{"compound": "a-HfO₂ with an OH site density of 6.7 sites/nm²", "system": "reaction [C4H10O3P]H* + HfCl4 → [C4H10O3P]HfCl3* + HCl at a full inhibitor layer of butylphosphonic acid (bound by BuPO3H2 + OH* → PC4H10O3* + H2O; 3.3 per nm²), lateral cell area: 1.19 nm²", "method": "optB88-vdW//r2SCAN+rVV10", "remark": "not checked against measurements; an unconfirmed saddle; one patch of a glass that a learned potential made", "transition-state energy (relative to the separated reactants) [eV]": -0.77, "activation barrier (from the adsorbed state) [eV]": 0.49}
{"compound": "bare TiN(100)", "system": "reaction MoCl5 → MoCl4* + Cl* at a full inhibitor layer of butylphosphonic acid (bound by BuPO3H2 → PC4H10O3* + ½ H2; 5.6 per nm²), 1.78 nm² cell", "method": "r2SCAN+rVV10", "remark": "not checked against measurements; a surface atom is drawn up, over an unknown barrier; from a constrained structure, not a true saddle", "transition-state energy (relative to the separated reactants) [eV]": 4.22, "shift of the transition-state energy by the inhibitor (inhibited less uninhibited surface, each at its best site) [eV]": 9.85}
{"compound": "clean (111) surface of copper", "system": "reaction Si2Cl6 → Si(SiCl3)Cl2* + Cl* at a full inhibitor layer of butanethiol (bound by BuSH → C4H9S* + ½ H2; 6.1 per nm²), lateral cell area: 1.48 nm²", "method": "optB88-vdW//r2SCAN+rVV10", "remark": "not checked against measurements; a surface atom is drawn up, over an unknown barrier; from a constrained structure, not a true saddle; its electronic state is in doubt", "transition-state energy (relative to the separated reactants) [eV]": 1.66, "activation barrier (from the adsorbed state) [eV]": 2.22, "shift of the transition-state energy by the inhibitor (inhibited less uninhibited surface, each at its best site) [eV]": 1.53}
{"compound": "clean (110) surface of tungsten", "system": "reaction HfCp(NMe2)3 → C11H22HfN3* + H* (by C-H scission; HfCp(NMe2)3 = (cyclopentadienyl)tris(dimethylamido)hafnium) at a full inhibitor layer of bis(dimethylamino)dimethylsilane (bound by SiMe2(NMe2)2 → SiC4H12N* + C2H6N*; 1.3 per nm²), lateral cell area: 1.48 nm²", "method": "optB88-vdW//r2SCAN+rVV10", "remark": "not checked against measurements; the inhibitors move aside, over an unknown barrier", "transition-state energy (relative to the separated reactants) [eV]": 0.68, "activation barrier (from the adsorbed state) [eV]": 1.57, "shift of the transition-state energy by the inhibitor (inhibited less uninhibited surface, each at its best site) [eV]": 3.20, "reaction energy (from the separated reactants to the adsorbed products) [eV]": -0.11}
{"compound": "methylated amorphous SiO2 (a model of SiOCH), with 2.8 Si-CH3 and 1.4 OH per nm²", "system": "reaction [C4H12NSi]* + Ru(dmbd)(CO)3 → [C4H12NSi]Ru(dmbd)(CO)2* + CO (Ru(dmbd)(CO)3 = tricarbonyl(2,3-dimethylbutadiene)ruthenium) at a full inhibitor layer of bis(dimethylamino)dimethylsilane (bound by SiMe2(NMe2)2 + H* → SiC4H12N* + C2H7N; 0.7 per nm²), 1.45 nm² cell", "method": "optB88-vdW//r2SCAN+rVV10", "remark": "not checked against measurements; an unconfirmed saddle; one patch of a glass that a learned potential made; the slab may have a lower form", "transition-state energy (relative to the separated reactants) [eV]": 0.93, "activation barrier (from the adsorbed state) [eV]": 1.76}
{"compound": "clean (0001) surface of ruthenium", "system": "reaction RuCp2 → C10H9Ru* + H* (by C-H scission; RuCp2 = bis(cyclopentadienyl)ruthenium) at a full inhibitor layer of (dimethylamino)trimethylsilane (bound by SiMe3(NMe2) → SiC5H14N* + ½ H2; 1.9 per nm²), lateral cell area: 1.57 nm²", "method": "r2SCAN+rVV10", "remark": "not checked against measurements; an unconfirmed saddle; the inhibitors move aside, over an unknown barrier", "transition-state energy (relative to the separated reactants) [eV]": -0.45, "activation barrier (from the adsorbed state) [eV]": 0.10, "shift of the transition-state energy by the inhibitor (inhibited less uninhibited surface, each at its best site) [eV]": 1.62}
{"compound": "amorphous Si3N4 with 4.3 NH2 and 4.3 NH per nm²", "system": "reaction N-H* + Ru(tmm)(CO)3 → N-Ru(CO)3(tmm·H)* (Ru(tmm)(CO)3 = tricarbonyl(trimethylenemethane)ruthenium) at a full inhibitor layer of hexafluoroacetylacetone (enol) (bound by Hhfac + NH2* → C5HO2F6* + NH3; 1.7 per nm²), 1.16 nm² cell", "method": "HSE06-D3(BJ)//r2SCAN+rVV10", "remark": "not checked against measurements; from a constrained structure, not a true saddle; its edge-sharing tetrahedra may be unusually reactive; one patch of a glass that a learned potential made; the slab has a lower form", "transition-state energy (relative to the separated reactants) [eV]": 2.50, "activation barrier (from the adsorbed state) [eV]": 2.95, "shift of the transition-state energy by the inhibitor (inhibited less uninhibited surface, each at its best site) [eV]": 2.15}
{"compound": "amorphous Al2O3 with 7.2 OH per nm²", "system": "reaction O-H* + Mo(MeCp)(CO)2(NO) → O-Mo(CO)2(NO)* + MeCpH (Mo(MeCp)(CO)2(NO) = dicarbonyl(methylcyclopentadienyl)(nitrosyl)molybdenum) at a full inhibitor layer of acetylacetone (enol) (bound by Hacac + OH* → C5H7O2* + H2O; 3.6 per nm²), less one molecule per cell,, 1.11 nm² cell", "method": "rev-vdW-DF2//r2SCAN+rVV10", "remark": "not checked against measurements; one patch of a glass that a learned potential made; the slab has a lower form", "transition-state energy (relative to the separated reactants) [eV]": 1.45, "activation barrier (from the adsorbed state) [eV]": 2.03, "shift of the transition-state energy by the inhibitor (inhibited less uninhibited surface, each at its best site) [eV]": 1.15, "reaction energy (from the separated reactants to the adsorbed products) [eV]": 0.90, "reaction energy (from the separated reactants to the separated products) [eV]": 0.80}
{"compound": "a-ZrO₂", "system": "reaction Zr-O + H2O → Zr-OH + H-O of one molecule with one Zr-O bond, site selected for a low-lying product state, Zr–O distance 1.96 Å, first shell of 6 O for the attacked Zr and 2 Zr for the leaving O, Zr–O–Zr = 146°", "method": "r2SCAN+rVV10", "remark": "barely checked against measurements; a learned potential made the glass; other bonds change too; probably about 0.2 eV too low, to judge by coupled cluster on molecules; the search is unsure in glasses with a metal; the attacked bond doesn't fully break", "transition-state energy (relative to the free gas and the empty glass) [eV]": -0.28, "activation barrier (from the molecule's lowest state beside the bond) [eV]": 0.55}